First-principles data

DFT (LDA) gives tetragonal RbHgF [#129] a calculated smallest direct gap of 1.957 eV.

DFT-HSE06 gives rhombohedral CsKPtH2 [#160] (at the lattice parameters of CsRbPtH2) a calculated smallest direct gap of 3.264 eV.